Computed values

With DFT-r2SCAN, we obtain for InNb5 in P4/mmm (biaxially strained by +3.6% in the (001) plane, cell otherwise fixed) a minimum optical phonon frequency ω_min at the Γ point (imaginary modes negative) of 82.25 cm^-1. Calculations on ditantalum silicide in P-3m1 (-3% (10-10) biaxial strain) with DFT-r2SCAN yield a minimum optical phonon frequency ω_min at the Γ point (imaginary modes negative) of 126.4 cm^-1. Calculations on ordered ZrSSe0.5Te0.5 in P3m1 with optB88-vdW yield a minimum optical phonon frequency ω_min at the Γ point (imaginary modes negative) of 26.69 cm^-1. With DFT-PBEsol, we obtain for Al6Nb2Ni3Rh in I4mm (at a pressure of 5 GPa) a minimum optical phonon frequency ω_min at the Γ point (imaginary modes negative) of 130.7 cm^-1. With MACE-MPA-0 (machine-learned potential), we obtain for Ag2TiSe3 in Imm2 a minimum optical phonon frequency ω_min at the Γ point (imaginary modes negative) of 37.67 cm^-1. Calculations on AlCd2NaSSe3 in Cm with DFT-PBEsol yield a minimum optical phonon frequency ω_min at the Γ point (imaginary modes negative) of 46.45 cm^-1, an average high-frequency dielectric constant of 5.851 and an orientationally averaged refractive index in the long-wavelength limit of 2.419. With DFT-r2SCAN, we obtain for Na4Ta3NbO12 in Im-3m a minimum optical phonon frequency ω_min at the Γ point (imaginary modes negative) of -130.7 cm^-1, an average high-frequency dielectric constant of 4.837, an orientationally averaged refractive index in the long-wavelength limit of 2.199 and a birefringence (ne − no) of 0.000. With DFT-HSE06, we obtain for LaY2O4I in P4/mmm (on the lattice of LaSb2O4I) a minimum optical phonon frequency ω_min at the Γ point (imaginary modes negative) of 11.99 cm^-1. Calculations on CaLa2Te3 in P-3m1 (+3.6% shear strain between [0001] and [1-100]) with PET-OMat-S (machine-learned potential) yield a minimum optical phonon frequency ω_min at the Γ point (imaginary modes negative) of 64.92 cm^-1. Calculations on AlCaGa3 in I4mm (at a pressure of 8 GPa) with DFT-PBEsol yield a minimum optical phonon frequency ω_min at the Γ point (imaginary modes negative) of -40.19 cm^-1. Calculations on Cs4ZnSb2 in R-3m with DFT-PBEsol yield a minimum optical phonon frequency ω_min at the Γ point (imaginary modes negative) of 21.52 cm^-1. With DFT-r2SCAN, we obtain for Pb5CdSe3Te3 in P3m1 a minimum optical phonon frequency ω_min at the Γ point (imaginary modes negative) of 24.25 cm^-1. With PET-MAD-S 1.6 (machine-learned potential), we obtain for AsBaClMg in P4/nmm a minimum optical phonon frequency ω_min at the Γ point (imaginary modes negative) of 49.71 cm^-1. Calculations on NbW3 in Immm (at 2 GPa) with DFT-PBEsol yield a minimum optical phonon frequency ω_min at the Γ point (imaginary modes negative) of 154.6 cm^-1. Calculations on In5As4Sb in R3m (at 1 GPa) with GFN1-xTB (tight binding) yield a minimum optical phonon frequency ω_min at the Γ point (imaginary modes negative) of -25.50 cm^-1. With r2SCAN+D3(BJ), we obtain for NbPtSe8Sn2 in P2/m (keeping the NbSn2PtS8 lattice) a minimum optical phonon frequency ω_min at the Γ point (imaginary modes negative) of -91.06 cm^-1. With DFT-r2SCAN, we obtain for Na2SnF6 in P-31m (on the lattice of Na2TiF6) a minimum optical phonon frequency ω_min at the Γ point (imaginary modes negative) of 63.37 cm^-1, an average high-frequency dielectric constant of 1.988, an orientationally averaged refractive index in the long-wavelength limit of 1.410 and a birefringence (ne − no) of -0.002. Calculations on Cd2O6SbY in R3 (strained +2.25% in shear between [0001] and [11-20]) with DFT-HSE06 yield a minimum optical phonon frequency ω_min at the Γ point (imaginary modes negative) of 88.22 cm^-1. Calculations on InNbTiZn in P4mm with DFT-HSE06 yield a minimum optical phonon frequency ω_min at the Γ point (imaginary modes negative) of 104.8 cm^-1. Calculations on tetragonal scheelite BiVO4 in I41/a (+2% uniaxial strain along [001]) with r2SCAN+D3(BJ) yield a minimum optical phonon frequency ω_min at the Γ point (imaginary modes negative) of 57.58 cm^-1, an average high-frequency dielectric constant of 6.421, an orientationally averaged refractive index in the long-wavelength limit of 2.534 and a birefringence (ne − no) of -0.208. When unstrained BiVO4 (phase not stated) is measured, the refractive index is 2.45 (at 670 nm, mean index). With r2SCAN+D3(BJ), we obtain for ordered Si0.75Ge0.25TeI in P1 (-2.25% (010) biaxial strain) a minimum optical phonon frequency ω_min at the Γ point (imaginary modes negative) of 30.95 cm^-1. Calculations on ordered Cs0.5K0.5F in R-3m with DFT-r2SCAN yield a minimum optical phonon frequency ω_min at the Γ point (imaginary modes negative) of 75.97 cm^-1. With HSE06+D3(BJ), we obtain for 1T-niobium(IV) selenide in P-3m1 (strained +1.8% in shear between [11-20] and [0001]) a minimum optical phonon frequency ω_min at the Γ point (imaginary modes negative) of 159.5 cm^-1. Calculations on GeMoNbTi in P4mm with DFT-HSE06 yield a minimum optical phonon frequency ω_min at the Γ point (imaginary modes negative) of 161.8 cm^-1. With HISS, we obtain for ordered ZrTa0.5Nb0.5Ge in Immm a minimum optical phonon frequency ω_min at the Γ point (imaginary modes negative) of 126.7 cm^-1. Calculations on velikite (Cu2HgS4Sn) with DFT-r2SCAN yield a minimum optical phonon frequency ω_min at the Γ point (imaginary modes negative) of 44.49 cm^-1, a lattice thermal conductivity at 300 K, averaged over x, y and z of 2.051 W/m·K, a 300 K lattice thermal conductivity (LTC) transverse to the c axis of 2.275 W/m·K and a direction-averaged lattice contribution to the thermal conductivity at 300 K with every element isotopically pure of 2.068 W/m·K. With DFT-HSE06, we obtain for Ga3TiV2 in Cmmm (ε = +2.4% along [010], all other strain components zero) a minimum optical phonon frequency ω_min at the Γ point (imaginary modes negative) of 170.8 cm^-1. With SOGGA, we obtain for Ca6Mg2O in Fm-3m a minimum optical phonon frequency ω_min at the Γ point (imaginary modes negative) of 43.28 cm^-1. Calculations on ordered Mg0.2Hg0.6Zn0.2Te in R3m (+2.4% strain applied along the [11-20] axis) with MACE-MPA-0 (machine-learned potential) yield a minimum optical phonon frequency ω_min at the Γ point (imaginary modes negative) of 18.86 cm^-1. Calculations on CdI2-type silicon(IV) sulfide with vdW-DF3-opt2 yield a minimum optical phonon frequency ω_min at the Γ point (imaginary modes negative) of 229.8 cm^-1. Calculations on chalcostibite CuSbS2 in Pnma with DFT-HSE06 yield a minimum optical phonon frequency ω_min at the Γ point (imaginary modes negative) of 33.89 cm^-1. With r2SCAN+rVV10, we obtain for SSe2Sn3Te3 in P3m1 (remark: doubtful: it relaxed to a cell whose proportions differ from the given one's by over 8%) a minimum optical phonon frequency ω_min at the Γ point (imaginary modes negative) of 16.71 cm^-1.